We ran r2SCAN+rVV10 on Be4SnS4 in R3m and found that its net spin moment is 0.00 μB per atom.

We ran HSE06 on VBO4 in I41/amd, no. 141 and found that its formation energy with respect to competing phases is 244 meV atom⁻¹.

When BaSb2Te4 in P21/c, no. 14 is calculated with HSEsol, the theoretical smallest direct gap is 1.01 eV, the theoretical band gap in the presence of spin-orbit coupling is 0.70 eV, the mass per unit volume is 6.03 g/cm^3 and the formation energy with respect to competing phases is 17 meV atom⁻¹.

When YMn3C in Pm-3m is calculated with r2SCAN, the volume per atom is 14.6 Å³/atom.

We ran r2SCAN+U on Cu2MnTiO6 in P2/m, no. 10 and found that its mass per unit volume is 5.32 g/cm^3 and its formation energy with respect to competing phases is 33 meV atom⁻¹.

We ran PBEsol on AcVGe3 in P63/mmc, no. 194 and found that its formation energy is -0.57 eV per atom.

When VCo3Be2 in Pmma is calculated with r2SCAN, the K0 is 195 GPa.

When MgSi3 in P-3, no. 147 is calculated with r2SCAN, the volume per atom is 20.6 Å³/atom.

When FeSe2 in P-421m is calculated with r2SCAN, the net spin moment is 0.00 μB per atom.

We ran phonons alone in r2SCAN, at 300 K on TiNiP in Pnma, no. 62 and found that its electron λ_mfp (300 K, r2SCAN) is 2.6 nm.

We ran r2SCAN+rVV10 on SiTe3 in P-1, no. 2 (spin polarisation off) and found that its formation energy is 0.00 eV per atom.

When ZnSb2Te4 in P-3m1, no. 164 (start: r²SCAN) is calculated with G₀W₀@r2SCAN, the minimum direct band gap Eg (G0W0 on r2SCAN) is 0.69 eV and the minimum direct gap minus fundamental gap from G0W0 on top of r2SCAN is 0.00 eV.

We ran r2SCAN on the (010) surface of CsPN2 in C2/c and found that its IP is 3.05 eV.

We ran HSE06+D3 on C28H26O4N8S14 in P-1, no. 2 and found that its net spin moment is 0.00 μB per atom.

When Ni2Pd11InTe4 in P4/mmm, no. 123 is calculated with PBEsol, the K0 is 120 GPa.

When MnCrTh2S6 in P21/c is calculated with a study of an altermagnet's splitting in HSE06 (with r2SCAN's k-mesh correction) (remark: from a coarse k-mesh), the HSE06 mean altermagnetic band splitting is 0.059 eV.